First-principles data

NiRbP in P2$_{1}$/m, monoclinic | r2SCAN+rVV10 | NN Ni–P separation 2.22 Å | NN Rb–P separation 3.39 Å
CoCr in Pm$\bar{3}$m, cubic | DFT (r2SCAN) | NN Cr–Co separation 2.46 Å
Sn$_{2}$Sr$_{6}$N in Fm$\bar{3}$m, cubic | DFT (r2SCAN) | NN Sr–N separation 2.53 Å | NN Sr–Sn separation 3.74 Å
Ca$_{5}$Ge$_{2}$As in I4/mcm, tetragonal | DFT (r2SCAN) | nearest-neighbour Ge–Ge distance 2.60 Å | NN Ca–Ge separation 3.06 Å | NN Ca–As separation 3.23 Å